Simulation summary

compound, space group, functional, screening parameter μ [Å⁻¹]
ordered Sr0.5Ca0.5O2, #12, a fit to the RPA's screening (on r²SCAN's bands), 1.47
chalcopyrite CuBSe2, -, a fit to the RPA's screening (on r²SCAN's bands), 1.32
CsBiSb, #12, a fit to the RPA's screening (on r²SCAN's bands), 1.06
PbAl2O4, #40, a fit to the RPA's screening (on r²SCAN's bands), 1.29
hexagonal GaS, -, a fit to the RPA's screening (on r²SCAN's bands), 1.25
ordered ScTa0.1Nb0.9O4, #5, a fit to the RPA's screening (on r²SCAN's bands), 1.39
BeSiO3, #72, a fit to the RPA's screening (on r²SCAN's bands), 1.42
Bi2O3, I-43d, a fit to the RPA's screening (on r²SCAN's bands), 1.19
CaMg3Ti4O12, #146, a fit to the RPA's screening (on r²SCAN's bands), 1.43
SrThP2, #166, a fit to the RPA's screening (on r²SCAN's bands), 1.25
ScBO3, Cmcm, a fit to the RPA's screening (on r²SCAN's bands), 1.45
ScGaO3, #12, a fit to the RPA's screening (on r²SCAN's bands), 1.44
LaMg2NbN4, Pmn21, a fit to the RPA's screening (on r²SCAN's bands), 1.32
LiAgBeSiTe4, #82, a fit to the RPA's screening (on r²SCAN's bands), 1.17
SiTe2, #122, a fit to the RPA's screening (on r²SCAN's bands), 1.13
Sb(BO3)(TeO3), #2, a fit to the RPA's screening (on r²SCAN's bands), 1.36
LiSc2F7, I-4m2, a fit to the RPA's screening (on r²SCAN's bands), 1.38
Cu2BeSiSe4, #82, a fit to the RPA's screening (on r²SCAN's bands), 1.26
Sr3SiO, #62, a fit to the RPA's screening (on r²SCAN's bands), 1.17
SrMg(TeO3)2, #62, a fit to the RPA's screening (on r²SCAN's bands), 1.34
wurtzite SiC, -, a fit to the RPA's screening (on r²SCAN's bands), 1.43
BeGeB2N4, #121, a fit to the RPA's screening (on r²SCAN's bands), 1.56
Hg2GeSe4, #121, a fit to the RPA's screening (on r²SCAN's bands), 1.18
TaSiN3, #12, a fit to the RPA's screening (on r²SCAN's bands), 1.44
K6MgBr2Cl6, #225, a fit to the RPA's screening (on r²SCAN's bands), 1.23
Cs4PbSi3, #218, a fit to the RPA's screening (on r²SCAN's bands), 1.06
2H delafossite CuAlO2, -, a fit to the RPA's screening (on r²SCAN's bands), 1.40
ordered Ge0.5Si0.5As, #8, a fit to the RPA's screening (on r²SCAN's bands), 0.89
Li2MgSe2, #164, a fit to the RPA's screening (on r²SCAN's bands), 1.19
CaAl2O4, #11, a fit to the RPA's screening (on r²SCAN's bands), 1.48
Sb2S5, #14, a fit to the RPA's screening (on r²SCAN's bands), 1.21
ordered ZnTe0.25Se0.75, #215, a fit to the RPA's screening (on r²SCAN's bands), 1.21